Calculated properties

When TaIrCo2 (P4/mmm) (at 5 GPa) is calculated with DFT (PBEsol), the lattice constant a is 3.703 Å, the c lattice constant is 3.643 Å, the density is 16.32 g cm⁻³, the average nearest-neighbour interatomic distance is 2.597 Å, the shortest Co–neighbor distance in the first coordination shell is 2.597 Å and the distance from Co to its farthest first-shell neighbor is 2.618 Å.